{"compound": "InO4ScZn", "space_group": "R3m, No. 160", "method": "DFT (PBEsol)", "static dielectric constant": 13.6}
{"compound": "InS", "system": "Sb substituting for S in a sheet, 12.5% Sb", "method": "DFT (PBE)", "remark": "doubtful: the moment doesn't fit the electron count, so bands are partly filled on this k-mesh", "net spin magnetization integrated over the cell [Bohr magnetons]": 0.750, "highest spin magnetic moment among all atomic sites [Bohr magnetons]": 0.102}